Calculated properties

r²SCAN run on diffusion of the interstitial H along the (112)[1-10] symmetric tilt grain boundary in θ-CuAl2 (remark: not checked against measurements) finished: migration activation energy Ea,m parallel to [1-10] = 0.79 eV, migration activation energy Ea,m parallel to [11-1] = 0.71 eV, minimum migration barrier over directions, relative to the bulk value = 0.61 eV, migration barrier in the easiest direction minus the bulk's, plus the segregation energy = 0.48 eV
RPBE on r²SCAN geometries run on Ti2N (space group P42/mnm), Hf migration by the vacancy mechanism, on Ti's site, paired with a vacancy of Ti (remark: the same calculation in r2SCAN missed its lab check) finished: activation energy for diffusion with a frozen-in vacancy concentration = 2.11 eV
r²SCAN run on B1 MgO, boron–boron defect pair (B_Mg–B_Mg), charge +2, Ci symmetry, local vibrational mode: the 8th highest of 8, shared by the defect's B and B (remark: its lab check passed, but had no case like this) finished: harmonic vibrational frequency = 757 cm⁻¹, harmonic frequency with both ¹¹B atoms of the defect replaced by ¹⁰B = 779 cm⁻¹
HSE06-D3(BJ)//r²SCAN+rVV10 with a ωB97M-V cluster correction run on (100)-oriented Si0.5Ge0.5 with every surface dimer passivated as Si–OH and Ge–H, on alternate sides of the dimer row, etch step (*GeH)(*Si)2Si(OH) + H2O(g) + H2O(g) → (*Si)2Si(OH)2 + *GeH2 + H2O(g) (H2O breaking the Si-Ge dimer bond, with a second H2O as the proton's relay), initial coordination shell of Si: O at 1.66 Å, two Si at 2.35 and 2.36 Å, Ge at 2.47 Å, rupture of the 2.47 Å bond, supercell area 1.22 nm² (remark: not checked against measurements; one random arrangement of the alloy) finished: total adsorption energy of the two co-adsorbed reactants (negative for exothermic adsorption) = -1.24 eV, ΔE_rxn with reactants and products at infinite separation = -1.10 eV, ΔE (separated reactants → adsorbed products) = -1.42 eV, desorption energy E_des of the volatile product = 0.31 eV
r²SCAN run on zinc-blende InP (space group F-43m), sulfur–hydrogen defect pair (S_P–H_i), charge 0, C3v symmetry, local vibrational mode: the 2nd highest of 4 found about its light atoms, a bend or wag of H across its bond to In, 2-fold degenerate (remark: the structure may be metastable in r2SCAN) finished: harmonic vibrational frequency = 705 cm⁻¹, harmonic frequency calculated in the 64-atom host supercell with one k-point = 737 cm⁻¹, harmonic frequency with the defect's H replaced by D = 509 cm⁻¹
HSE06 on r²SCAN geometries run on amorphous InGaZnO_x (In/Ga/Zn molar ratio 10/1/1), O atom (bonded to 3 In; 3.93 Å from the defect) at interstitial H (charge +1; as a hydroxyl; nearest metals In at 2.5 Å, In at 2.6 Å, In at 2.6 Å, In at 2.7 Å and In at 3.2 Å) (remark: such values missed their lab check; a learned potential made the glass) finished: electric quadrupole coupling constant C_Q of the O-17 nucleus = 5.08 MHz
ωB97M-V//ωB97X-D3(BJ) run on gas-phase dissociative ionization e⁻ + Cu(acac)(NMe3) → Cu(NMe3)⁺ + acac + 2 e⁻, acac: acetylacetonato (remark: not checked against measurements) finished: thermodynamic threshold energy at 0 K = 9.56 eV
RPBE run on twofold-coordinated O with a dangling bond (bonded to two Al) near the a-Al2O3/monolayer-MoS2 interface, 1.2 Å into the amorphous Al2O3 from interface 1, total charge 0, reaction: O-H → bare O + H on a nearby anion (remark: one path at one site in one model; not checked against measurements) finished: barrier for the forward reaction = 0.10 eV
DD-RSH-CAM run on cubic BAs, manganese incorporated on the boron sublattice (remark: this method missed its lab check on levels) finished: zero-phonon line energy E_ZPL for capture of an electron by the defect with charge 0 = 1.13 eV, lattice relaxation energy for electron capture by the 0 charge state = 0.12 eV, mean phonon energy Eph for capture of an electron by the 0 charge state = 69 meV, lower-bound Huang-Rhys factor for capture of an electron by the defect with charge 0 = 1.7, classical barrier for nonradiative electron capture in the 0 charge state = 2.18 eV, PL peak position for radiative electron capture by the 0 charge state = 1.02 eV
HSE06 run on Si2N2O (space group Cmc21), Cr on Si's site, charge 0, spin 1, about C1 symmetry finished: integrated spin density summed over all Cr sites = 1.90 electrons, integrated spin density summed over all N sites = 0.03 electrons, integrated spin density summed over all O sites = 0.02 electrons, integrated spin density summed over all Si sites = 0.05 electrons
r²SCAN on r²SCAN+rVV10 geometries run on GeS2 in the amorphous state, reaction S-S + H2O → S-OH + H-S of one molecule with one S-S bond, at one typical 2.05 Å bond, attacked S bonded to 1 S and 1 Ge, leaving S bonded to 1 S and 1 Ge at 101° to the bond (remark: barely checked against measurements; a learned potential made the glass; probably about 0.2 eV too low, to judge by coupled cluster on molecules; the highest of 2 saddles) finished: energy of the transition state with respect to the separated reactants (free molecule and glass) = 2.67 eV, activation energy relative to the molecule's lowest-energy state next to the bond = 2.86 eV
rev-vdW-DF2 run on the reaction Si2H6* → 2 SiH3* on Ni/Si-terminated NiSi(111) precovered with 1.7 CH2CHCH2 per nm², 1.16 nm² cell (remark: this method missed its lab check on clean surfaces' barriers; the saddle has no imaginary mode on a rigid slab; the surface itself rearranges; an earlier saddle may be higher) finished: reverse activation energy relative to the separately adsorbed products = 1.47 eV, saddle-point energy with respect to the gaseous reactant = -0.38 eV